The point defect Ag_Au in Al2 Au1 (Fm-3m, no. 225) was studied in PBEsol on r²SCAN geometries (remark: not checked against measurements), where its solution energy of Ag relative to bulk Ag and bulk Au equals 1.29 eV. SiH3CH3* → CH3* + SiH3* over NiSi(111) terminated by Ni and Si, cyclopentadienyl precoverage 1.9 nm⁻² (in-plane cell area 1.54 nm²) was studied in rev-vdW-DF2 (remark: this method missed its lab check on clean surfaces' barriers; only an estimate, as no saddle converged), where its reverse activation energy relative to the separately adsorbed products equals 2.15 eV and its transition-state energy relative to the gas-phase reactant equals 0.60 eV.